Formula  Case  Functional  Remark  Initial-state Zn 1s binding-energy shift (relative to its element's mean in the defect-free film) [eV]  Initial-state Zn 1s binding-energy shift (relative to the same atom without the defect) [eV]
low-density amorphous InGaZnO₄ (4.75 g/cm³)  Zn atom (bonded to 4 O; 3.63 Å from the defect) at interstitial H (charge -1; as a hydroxyl; nearest metals Zn at 2.5 Å, Zn at 2.5 Å, Zn at 3.2 Å, Ga at 3.6 Å and In at 3.6 Å)  DFT-r2SCAN  not checked against measurements; a learned potential made the glass; metals trap two of the electrons, and in HSE06 such forms are almost never as stable as charge +1; without the cell's charged background, about 0.2 eV higher per unit of positive charge; with the core hole its sign may differ  -0.54  -0.02